{"compound": "the second transition state in the aqueous cleavage of the Si-N bond of Si(NH2)F2-NHSiH3 (a cluster model of silicon nitride) by HF2⁻", "system": "3 further explicit waters, etchant at 1 mol/L, associative path; at this point: 2 H transfers", "method": "B3LYP-D4/C-PCM", "interatomic distance r(Si-N) for the bond to the departing group [Å]": 1.813, "imaginary frequency magnitude [cm-1]": 1002}
{"compound": "second transition state for Si-N bond cleavage in the silicon nitride cluster model SiF3-NHSiH3 by H3PO4 in water", "system": "3 further explicit waters, etchant at 1 mol/L, associative path; at this point: H transfer", "method": "B3LYP-D4/C-PCM", "interatomic distance r(Si-N) for the bond to the departing group [Å]": 1.786, "imaginary frequency magnitude [cm-1]": 752}
{"compound": "transition state 2 of the Si(NH2)2F-NH2 + HF2⁻ reaction in water (Si-N cleavage, silicon nitride cluster model)", "system": "3 further explicit waters, etchant at 1 mol/L, associative path; at this point: Si-N breaks", "method": "B3LYP-D4/C-PCM", "interatomic distance r(Si-N) for the bond to the departing group [Å]": 3.173, "imaginary frequency magnitude [cm-1]": 95}
{"compound": "Si(NH2)3-NHSi(CH3)3 cluster model of SiCN at the third transition state of silicon–nitrogen bond scission by OH⁻ in water", "system": "3 further explicit waters, etchant at 1 mol/L, associative path; at this point: Si-N breaks", "method": "B3LYP-D4/C-PCM", "interatomic distance r(Si-N) for the bond to the departing group [Å]": 2.443, "imaginary frequency magnitude [cm-1]": 105}
{"compound": "first transition state in the aqueous cleavage of the Si-N bond of Si(NHSiH3)(OSiH3)(OH)-NHSiH3 (a cluster model of silicon oxynitride) by H3PO4", "system": "3 further explicit waters, etchant at 1 mol/L, associative path; at this point: Si-O forms", "method": "B3LYP-D4/C-PCM", "interatomic distance r(Si-N) for the bond to the departing group [Å]": 1.840, "imaginary frequency magnitude [cm-1]": 45, "Si-O distance (forming bond) [Å]": 2.462, "angle θ between the incipient bond and the bond to the leaving group (LG) [°]": 73}
{"compound": "fourth intermediate in the aqueous cleavage of the Si-N bond of Si(NHSiH3)(NH2)2-NHSiH3 (a cluster model of silicon nitride) by water (helped by H3PO4)", "system": "3 further explicit waters, etchant at 1 mol/L, associative path; at this point: adduct", "method": "B3LYP-D4/C-PCM", "interatomic distance r(Si-N) for the bond to the departing group [Å]": 1.942, "interatomic distance between Si and O in the new bond [Å]": 1.652, "angle θ between the newly formed bond and the bond to the leaving group (LG) [°]": 85}
{"compound": "fourth transition state in the aqueous cleavage of the Si-N bond of Si(NH2)2F-NHSiH3 (a cluster model of silicon nitride) by H3PO4", "system": "2 further explicit waters, etchant at 1 mol/L, associative path; at this point: H transfer", "method": "B3LYP-D4/C-PCM", "interatomic distance r(Si-N) for the bond to the departing group [Å]": 1.770, "imaginary frequency magnitude [cm-1]": 774}
{"compound": "transition state 2 of the Si(NH2)2F-NHSiH3 + H2PO4⁻ reaction in water (Si-N cleavage, silicon nitride cluster model)", "system": "3 further explicit waters, etchant at 1 mol/L, associative path; at this point: H transfer", "method": "B3LYP-D4/C-PCM", "interatomic distance r(Si-N) for the bond to the departing group [Å]": 1.876, "imaginary frequency magnitude [cm-1]": 978}
{"compound": "intermediate in the aqueous cleavage of the Si-N bond of Si(NHSiH3)3-NH2 (a cluster model of silicon nitride) by water (helped by NH4⁺)", "system": "3 further explicit waters, etchant at 1 mol/L, associative path; at this point: adduct", "method": "B3LYP-D4/C-PCM", "interatomic distance r(Si-N) for the bond to the departing group [Å]": 2.050, "interatomic distance between Si and O in the new bond [Å]": 1.771, "angle θ between the newly formed bond and the bond to the leaving group (LG) [°]": 177}
{"compound": "transition state of the gas-phase reaction Si(CH3)3(NHSi(CH3)3) + SiH3NHSiH3 → Si(CH3)3(N(SiH3)2) + Si(CH3)3(NH2)", "system": "singlet path; second reactant: a molecular model of an imide bridge; surface modeled: silicon nitride", "method": "ωB97X-D3(BJ)", "length of the breaking Si–N bond [Å]": 1.92, "Mayer bond order (MBO) of the Si–N bond being broken": 0.75, "length of the breaking H–N bond [Å]": 1.86, "Mayer bond order (MBO) of the H–N bond being broken": 0.08, "Si-N distance (forming bond) [Å]": 2.30, "MBO(Si···N) for the bond being formed": 0.42}
{"compound": "first transition state in the aqueous cleavage of the Si-N bond of Si(NH2)2(OH)-NHSiH3 (a cluster model of silicon nitride) by acid hydrolysis with H3O⁺", "system": "3 further explicit waters, etchant at 1 mol/L, associative path; at this point: Si-O forms", "method": "B3LYP-D4/C-PCM", "interatomic distance r(Si-N) for the bond to the departing group [Å]": 1.706, "imaginary frequency magnitude [cm-1]": 96, "Si-O distance (forming bond) [Å]": 2.446, "angle θ between the incipient bond and the bond to the leaving group (LG) [°]": 85}
{"compound": "the fourth transition state in the aqueous cleavage of the Si-N bond of Si(NH2)3-NHBH2 (a cluster model of SiBN) by acid hydrolysis with H3O⁺", "system": "3 further explicit waters, etchant at 1 mol/L, associative path; at this point: Si-N breaks and 3 H transfers", "method": "B3LYP-D4/C-PCM", "interatomic distance r(Si-N) for the bond to the departing group [Å]": 2.113, "imaginary frequency magnitude [cm-1]": 758}
{"compound": "second transition state in the aqueous cleavage of the Si-N bond of Si(NHSiH3)2(NH2)-NH2 (a cluster model of silicon nitride) by water (helped by H2PO4⁻)", "system": "3 further explicit waters, etchant at 1 mol/L, associative path; at this point: H transfer", "method": "B3LYP-D4/C-PCM", "interatomic distance r(Si-N) for the bond to the departing group [Å]": 2.079, "imaginary frequency magnitude [cm-1]": 250}
{"compound": "transition state 1 of the aqueous reaction in which water, aided by H3PO4, splits the Si–N bond of the Si nitride model cluster Si(NH2)3-NHSiH3", "system": "3 further explicit waters, etchant at 1 mol/L, associative path; at this point: Si-O forms", "method": "B3LYP-D4/C-PCM", "interatomic distance r(Si-N) for the bond to the departing group [Å]": 1.707, "imaginary frequency magnitude [cm-1]": 107, "Si-O distance (forming bond) [Å]": 2.433, "angle θ between the incipient bond and the bond to the leaving group (LG) [°]": 83}
{"compound": "third transition state in the aqueous cleavage of the Si-N bond of Si(SiH3)(NH2)2-NHSiH3 (a cluster model of silicon-rich nitride) by acid hydrolysis with H3O⁺", "system": "3 further explicit waters, etchant at 1 mol/L, associative path; at this point: H transfer", "method": "B3LYP-D4/C-PCM", "interatomic distance r(Si-N) for the bond to the departing group [Å]": 1.815, "imaginary frequency magnitude [cm-1]": 881}
{"compound": "second intermediate in the aqueous cleavage of the Si-N bond of Si(NH2)2-NH in the ring Si(NH2)2NH(SiH2NH)2 (a cluster model of silicon nitride) by OH⁻", "system": "3 further explicit waters, etchant at 1 mol/L, associative path; at this point: adduct", "method": "B3LYP-D4/C-PCM", "interatomic distance r(Si-N) for the bond to the departing group [Å]": 1.804, "interatomic distance between Si and O in the new bond [Å]": 1.663, "angle θ between the newly formed bond and the bond to the leaving group (LG) [°]": 95}
{"compound": "third intermediate in the aqueous cleavage of the Si-N bond of Si(NH2)3-NH2 (a cluster model of silicon nitride) by HF with H3PO4", "system": "3 further explicit waters, etchant at 1 mol/L, its parts already together, associative path; at this point: adduct", "method": "B3LYP-D4/C-PCM", "interatomic distance r(Si-N) for the bond to the departing group [Å]": 1.996}
{"compound": "first transition state for cleavage of the Si-N bond in the silicon nitride cluster model Si(NH2)3-NH2 by aqueous HF2⁻", "system": "3 further explicit waters, etchant at 1 mol/L, associative path; at this point: Si-F forms", "method": "B3LYP-D4/C-PCM", "interatomic distance r(Si-N) for the bond to the departing group [Å]": 1.725, "imaginary frequency magnitude [cm-1]": 160, "Si-F distance (forming bond) [Å]": 2.312, "angle θ between the incipient bond and the bond to the leaving group (LG) [°]": 80}
{"compound": "gas-phase TS for protolytic formation of SiH3OCHO from SiH3N(CH3)2 and HCOOH with release of HN(CH3)2", "system": "S = 0 pathway", "method": "ωB97X-D3(BJ)", "length of the breaking Si–N bond [Å]": 1.82, "Mayer bond order (MBO) of the Si–N bond being broken": 0.84, "length of the breaking H–O bond [Å]": 1.25, "Mayer bond order (MBO) of the H–O bond being broken": 0.54, "Si-O distance (forming bond) [Å]": 2.51, "MBO(Si···O) for the bond being formed": 0.17}
{"compound": "the third intermediate in the aqueous cleavage of the Si-N bond of Si(OH)3-NH2 (a cluster model of silicon nitride) by water", "system": "6 further explicit waters, in pure water, associative path; at this point: adduct", "method": "B3LYP-D4/C-PCM", "interatomic distance r(Si-N) for the bond to the departing group [Å]": 1.985}
{"compound": "reactant complex of the gas-phase reaction Si(CH3)3(N(CH3)2) + Si(NH2)(OSiH3)3 → Si(CH3)3(NHSi(OSiH3)3) + HN(CH3)2", "system": "singlet; second reactant: a molecular model of an amino group on oxide; surface modeled: silicon oxynitride", "method": "ωB97X-D3(BJ)", "Si–N separation for the bond that undergoes scission in the reaction [Å]": 1.75, "Si-N MBO (bond broken on reaction)": 0.95, "H–N separation for the bond that undergoes scission in the reaction [Å]": 1.02, "H-N MBO (bond broken on reaction)": 0.91, "separation of the silicon and nitrogen atoms between which the reaction forms a bond [Å]": 3.93, "Mayer bond order of the new Si–N bond made by the reaction": 0.00}
{"compound": "gaseous Si(NH2)2(NMe2)2", "method": "PBE0-D3(BJ)", "Si-N bond distance, center to ligand [Å]": 1.721, "IAO net atomic charge on the central silicon atom [e]": 1.51, "q_Bader(Si), central atom [e]": 3.15}
{"compound": "the first transition state in the aqueous cleavage of the Si-N bond of Si(NH2)3-NHSiF3 (a cluster model of silicon nitride) by water (helped by H3PO4)", "system": "3 further explicit waters, etchant at 1 mol/L, associative path; at this point: Si-O forms", "method": "B3LYP-D4/C-PCM", "interatomic distance r(Si-N) for the bond to the departing group [Å]": 1.728, "imaginary frequency magnitude [cm-1]": 65, "Si-O distance (forming bond) [Å]": 2.546, "angle θ between the incipient bond and the bond to the leaving group (LG) [°]": 85}
{"compound": "first transition state in the aqueous cleavage of the Si-N bond of Si(NH2)3-NHSi(NH2)3 (a cluster model of silicon nitride) by HF with H3O⁺", "system": "3 further explicit waters, etchant at 1 mol/L, its parts already together, associative path; at this point: Si-F forms", "method": "B3LYP-D4/C-PCM", "interatomic distance r(Si-N) for the bond to the departing group [Å]": 1.716, "imaginary frequency magnitude [cm-1]": 148, "Si-F distance (forming bond) [Å]": 2.338, "angle θ between the incipient bond and the bond to the leaving group (LG) [°]": 80}
{"compound": "first intermediate in the aqueous cleavage of the Si-N bond of Si(NH2)2-NH in the ring Si(NH2)2NH(SiH2NH) (a cluster model of silicon nitride) by HF", "system": "3 further explicit waters, etchant at 1 mol/L, associative path; at this point: adduct", "method": "B3LYP-D4/C-PCM", "interatomic distance r(Si-N) for the bond to the departing group [Å]": 1.845, "interatomic distance between Si and F in the new bond [Å]": 1.660, "angle θ between the newly formed bond and the bond to the leaving group (LG) [°]": 96}
{"compound": "the third intermediate in the aqueous cleavage of the Si-N bond of Si(NH2)2-NH in the ring Si(NH2)2NH(SiH2NH)2 (a cluster model of silicon nitride) by water (helped by H3PO4)", "system": "3 further explicit waters, etchant at 1 mol/L, associative path; at this point: adduct", "method": "B3LYP-D4/C-PCM", "interatomic distance r(Si-N) for the bond to the departing group [Å]": 1.934, "interatomic distance between Si and O in the new bond [Å]": 1.634, "angle θ between the newly formed bond and the bond to the leaving group (LG) [°]": 94}
{"compound": "second intermediate in the aqueous cleavage of the Si-N bond of Si(NH2)2(OH)-NHSiH3 (a cluster model of silicon nitride) by acetic acid", "system": "3 further explicit waters, etchant at 1 mol/L, associative path; at this point: adduct", "method": "B3LYP-D4/C-PCM", "interatomic distance r(Si-N) for the bond to the departing group [Å]": 1.738}
{"compound": "aqueous Si(OPO(OH)2)(OH)2-NHSiH3", "system": "prior to attack on the bond marked by the dash", "method": "B3LYP-D4/C-PCM", "interatomic distance r(Si-N) for the bond to the departing group [Å]": 1.685}
{"compound": "the intermediate in the aqueous cleavage of the Si-N bond of Si(NHSiH3)3-NH2 (a cluster model of silicon nitride) by HF", "system": "3 further explicit waters, etchant at 1 mol/L, associative path; at this point: adduct", "method": "B3LYP-D4/C-PCM", "interatomic distance r(Si-N) for the bond to the departing group [Å]": 1.991, "interatomic distance between Si and F in the new bond [Å]": 1.747, "angle θ between the newly formed bond and the bond to the leaving group (LG) [°]": 179}
{"compound": "second intermediate in the aqueous cleavage of the Si-N bond of SiH(NH2)2-NHSiH3 (a cluster model of hydrogen-rich nitride or polysilazane) by HF with H3O⁺", "system": "3 further explicit waters, etchant at 1 mol/L, its parts already together, associative path; at this point: adduct", "method": "B3LYP-D4/C-PCM", "interatomic distance r(Si-N) for the bond to the departing group [Å]": 1.815}
{"compound": "intermediate in the aqueous cleavage of the Si-N bond of Si(OH)3-NH2 (a cluster model of silicon nitride) by acid hydrolysis with H3O⁺", "system": "no further explicit waters, etchant at 1 mol/L, associative path; at this point: adduct", "method": "B3LYP-D4/C-PCM", "interatomic distance r(Si-N) for the bond to the departing group [Å]": 1.881}
{"compound": "the second intermediate in the aqueous cleavage of the Si-N bond of Si(NHSiH3)2F-NHSiH3 (a cluster model of silicon nitride) by HO2⁻ (keeping its O-O bond)", "system": "3 further explicit waters, etchant at 1 mol/L, associative path; at this point: adduct", "method": "B3LYP-D4/C-PCM", "interatomic distance r(Si-N) for the bond to the departing group [Å]": 1.885, "interatomic distance between Si and O in the new bond [Å]": 1.768, "angle θ between the newly formed bond and the bond to the leaving group (LG) [°]": 87}